{"formula": "Cd2Zr2Zn", "sg": "I4/mmm", "xc": "DFT (LDA)", "heat of formation [eV per atom]": -0.23}
{"formula": "AgCd2GaSe4", "sg": "I-42m", "xc": "DFT-PBEsol", "heat of formation [eV per atom]": -0.49}
{"formula": "CrFe4Co", "sg": "F-43m, No. 216", "xc": "PET-OMat-S (machine-learned potential)", "heat of formation [eV per atom]": 0.15}
{"formula": "Li2InGaSe4", "sg": "I-42m, No. 121", "xc": "DFT (LDA)", "heat of formation [eV per atom]": -0.86}
{"formula": "Au4GaAl3", "sg": "P4/mmm", "xc": "DFT-r2SCAN", "heat of formation [eV per atom]": -0.16}
{"formula": "ZrNbRuN3", "sg": "P6322", "xc": "DFT (LDA)", "heat of formation [eV per atom]": -1.00}
{"formula": "Zn4SiGe3N8", "sg": "P1, No. 1", "xc": "DFT-r2SCAN", "heat of formation [eV per atom]": -0.49}
{"formula": "Ti2TaC2", "sg": "C2/c, No. 15", "xc": "DFT-HSE06", "heat of formation [eV per atom]": -0.86}